Simulation summary

Q: What does r²SCAN give for InN [P42/mnm, No. 136] (under biaxial strain of -1.5% in the (001) plane, other dimensions fixed)?
A: The calculated VBM–CBM gap is 0.2 eV.
Experimentally, unstrained InN (phase not stated) has a band gap of 0.7 eV (typical value).

Task: estimate the HSE06 result for IrRhSi2 [P21/m, No. 11].
Answer: calculated VBM–CBM gap 0.0 eV

Task: estimate the HSE06 result for RbIn2TiCl6 [R3, No. 146] (+0.75% (0001) biaxial strain) (remark: doubtful: the run may have ended in a false, metastable or unconverged electronic or spin state).
Answer: calculated VBM–CBM gap 0.0 eV

Task: estimate the r²SCAN+rVV10 result for C4H20B4Cl2N2O6 [P-1] (at 2 GPa).
Answer: calculated VBM–CBM gap 4.2 eV

Q: What does HSE06 give for Cu2HgSiSe4 [I-42m, No. 121]?
A: The calculated VBM–CBM gap is 1.0 eV.

Q: What does rMS-RPBEl give for ZnMn2TiO6 [R3] (+1.5% biaxial strain in the (0001) plane)?
A: The calculated VBM–CBM gap is 1.4 eV.

Q: What does PBEsol give for CuAuIn3 [P2/m, No. 10] (constrained to the PdAuIn3 lattice)?
A: The calculated VBM–CBM gap is 0.0 eV.

Task: estimate the MVS result for Sc2FeAlC [P4/mmm, No. 123] (under an applied pressure of 12 GPa).
Answer: calculated VBM–CBM gap 0.0 eV

Q: What does HISS give for ScCuAl4Ge2 [R-3m]?
A: The calculated VBM–CBM gap is 0.0 eV.

Q: What does HSE06 give for Sr3Ga3Ge2TaO14 [P321] (+2% biaxial strain in the (0001) plane)?
A: The calculated VBM–CBM gap is 5.3 eV.

Task: estimate the revTPSS result for HfZrTiSe6 [P312, No. 149] (remark: doubtful: the gap is so narrow that the bands may be crossed or inverted).
Answer: calculated VBM–CBM gap 0.1 eV

Task: estimate the PBEsol+DMFT result for FeCoRuGe [P3m1, No. 156] (ordered, space group P3m1, 33% unlike pairs).
Answer: calculated VBM–CBM gap 0.0 eV